First-principles data

GaKCsCl₅ (space group Imm2) by PET-OMat-S (machine-learned potential) -> frequency of the highest optical mode at Γ in the computed cell 330.7 1/cm
PdWTi₂ (space group Immm) by EAM (force field) -> frequency of the highest optical mode at Γ in the computed cell 253.3 1/cm
Ba₂SeH₂ (space group Fmmm) by PBEsol -> frequency of the highest optical mode at Γ in the computed cell 878.6 1/cm
BiK₂F₆ (space group P-3m1) by r2SCAN -> frequency of the highest optical mode at Γ in the computed cell 482.0 1/cm
Na₂KCsC₄ (space group Pmm2) by r2SCAN -> frequency of the highest optical mode at Γ in the computed cell 1890 1/cm, ΔE_mix vs. Pmmn KNaC₂ and Pmmn CsNaC₂ 18.16 meV atom⁻¹
Ti₂Sr₂Ba₂Se₇S (space group P1) by r2SCAN -> frequency of the highest optical mode at Γ in the computed cell 441.9 1/cm, ΔE_mix vs. P21/m BaSrTiS₄ and P21/m BaSrTiSe₄ -1.821 meV atom⁻¹
HfRuIBr5 (space group Cm) by HSE06+D3 -> frequency of the highest optical mode at Γ in the computed cell 254.1 1/cm
LiNbO3-type ZnGeO3 (space group R3c) by HSE06 -> frequency of the highest optical mode at Γ in the computed cell 767.9 1/cm